First-principles data

Task: estimate the HSE06 result for the neutral point defect Cᵢ in HfNi₂Si₃ (C2/m, monoclinic) (48-atom cell).
Answer: DOS near EF (about ±0.4 eV) 0.247 states/eV per atom

Task: estimate the HSE06 result for CoPt3Ni2Al5Cd (P1) (far pair) (remark: not the ground state).
Answer: DOS near EF (about ±0.4 eV) 0.226 states/eV per atom, spin polarization near the Fermi level 1.88 %, cell spin magnetic moment 4.002 μ_B and highest spin moment of any atom 1.783 μ_B

Q: What does PBEsol give for the point defect Hf_Ta in CrB-type TaB (1 in 14)?
A: The DOS near EF (about ±0.4 eV) is 0.191 states/eV per atom.

Q: What does PBEsol give for TiNb₅Co₄Ni₂ (Imm2, orthorhombic)?
A: The DOS near EF (about ±0.4 eV) is 0.994 states/eV per atom.

Task: estimate the HSE06 result for HfTaW₂Si₂ (Fmm2, orthorhombic).
Answer: DOS near EF (about ±0.4 eV) 0.523 states/eV per atom

Task: estimate the optB88-vdW result for a neutral Pd vacancy in MnPdNi4 (F-43m) (24-atom cell).
Answer: DOS near EF (about ±0.4 eV) 1.396 states/eV per atom, spin polarization near the Fermi level -15.98 %, cell spin magnetic moment 20.4 μ_B and highest spin moment of any atom 3.662 μ_B

Task: estimate the HSE06 result for Se substituting for N (next to 4 W) in TaWN2 (P3m1) (25% Se).
Answer: DOS near EF (about ±0.4 eV) 0.303 states/eV per atom

Task: estimate the vdW-DF-cx result for the point defect S_N in Ni₃N (P6₃22, hexagonal) (25% S).
Answer: DOS near EF (about ±0.4 eV) 0.660 states/eV per atom

Q: What does HSE06 give for the neutral point defect La_Ir (site 1 of 3) in La₄Ir₃Cu (Pmm2, orthorhombic) (32-atom cell)?
A: The DOS near EF (about ±0.4 eV) is 0.564 states/eV per atom.

Task: estimate the HSE06 result for the neutral point defect Ge_Sn (next to 1 Si and 3 Sn) in Sn₃Ge₇Si₂ (P3m1, trigonal) (36-atom cell) (remark: doubtful).
Answer: DOS near EF (about ±0.4 eV) 0.064 states/eV per atom

Q: What does r2SCAN give for FeCu₂Al₄ (I4/mmm, tetragonal)?
A: The DOS near EF (about ±0.4 eV) is 0.456 states/eV per atom.

Task: estimate the v2-sregTM result for ZrAuZn4 (P6/mmm).
Answer: DOS near EF (about ±0.4 eV) 0.400 states/eV per atom

Task: estimate the PBEsol result for a neutral Si vacancy (site 2 of 5) in Sn2Si5C4Ge3 (P1) (28-atom cell).
Answer: DOS near EF (about ±0.4 eV) 0.162 states/eV per atom

Q: What does LDA give for the point defect S_Se (site 2 of 2) in La₄SbSe₃ (Pmmm, orthorhombic) (1 in 12)?
A: The DOS near EF (about ±0.4 eV) is 0.501 states/eV per atom.

Task: estimate the r2SCAN result for a neutral Si vacancy (next to 2 Hf, 1 Mo, 9 Si and 2 W) in HfWMo2Si8 (Cmmm) (24-atom cell) (remark: doubtful: a label or description may not fit the structure that was computed).
Answer: DOS near EF (about ±0.4 eV) 0.347 states/eV per atom

Task: estimate the r²SCAN+SOC result for Ta₈Ge₅ (R-3m, rhombohedral).
Answer: DOS near EF (about ±0.4 eV) 0.541 states/eV per atom

Q: What does r2SCAN give for SrAuSi (P-3m1)?
A: The DOS near EF (about ±0.4 eV) is 0.596 states/eV per atom.

Task: estimate the r²SCAN+rVV10 result for RhPtSi (F-43m, cubic).
Answer: DOS near EF (about ±0.4 eV) 0.310 states/eV per atom

Task: estimate the HSE06 result for the point defect Ag_Zn in Y₂Pd₄ZnSi₃ (P-4m2, tetragonal) (1 in 4).
Answer: DOS near EF (about ±0.4 eV) 0.434 states/eV per atom

Q: What does HSE06 give for the neutral point defect Co_Pt in Fe₂Co₂PtNi (P3m1, trigonal) (36-atom cell)?
A: The DOS near EF (about ±0.4 eV) is 0.347 states/eV per atom, the spin polarization near the Fermi level is -31.89 %, the cell spin magnetic moment is 70.47 μ_B and the highest spin moment of any atom is 3.411 μ_B.

Task: estimate the HISS result for Ba₂CaAu (R3m, rhombohedral).
Answer: DOS near EF (about ±0.4 eV) 0.927 states/eV per atom

Task: estimate the HSE06 result for a neutral Zr vacancy (site 2 of 2) in ZrCuAl (P-6m2) (36-atom cell).
Answer: DOS near EF (about ±0.4 eV) 0.531 states/eV per atom

Task: estimate the OFR2 result for the point defect Bi_Sn in Ba₅Al₅Sn (P-6m2, hexagonal) (1 in 4).
Answer: DOS near EF (about ±0.4 eV) 0.385 states/eV per atom

Task: estimate the SCAN+rVV10 result for the point defect I_Se (site 3 of 3) in La₆GeSe₅ (C2/m, monoclinic) (1 in 15).
Answer: DOS near EF (about ±0.4 eV) 0.501 states/eV per atom

Q: What does r2SCAN give for LaMnAl3 (R-3m)?
A: The DOS near EF (about ±0.4 eV) is 0.325 states/eV per atom.

Q: What does MS-B86bl give for Pt substituting for Au (site 2 of 3) in Au6Si (P4/mmm) (1 in 24)?
A: The DOS near EF (about ±0.4 eV) is 0.347 states/eV per atom.

Task: estimate the HSE12 result for CrTi2Ge2 (P4/mbm).
Answer: DOS near EF (about ±0.4 eV) 0.267 states/eV per atom

Q: What does AM05 give for the neutral point defect V_Al in Ni₂ZnAl₂ (P-3m1, trigonal) (30-atom cell)?
A: The DOS near EF (about ±0.4 eV) is 0.469 states/eV per atom.

Task: estimate the r2SCAN result for Y3Rh3In2 (P63/mcm).
Answer: DOS near EF (about ±0.4 eV) 0.609 states/eV per atom

Task: estimate the OFR2 result for the neutral point defect Niᵢ in Sc₄RhNi₂ (R-3m, rhombohedral) (28-atom cell).
Answer: DOS near EF (about ±0.4 eV) 0.621 states/eV per atom

Q: What does HSE03 give for the neutral point defect Hf_Zr (site 2 of 3) in HfZrCN (P3m1, trigonal) (36-atom cell)?
A: The DOS near EF (about ±0.4 eV) is 0.196 states/eV per atom.

Task: estimate the r2SCAN result for Ti5Pd3 (P4/mmm).
Answer: DOS near EF (about ±0.4 eV) 0.865 states/eV per atom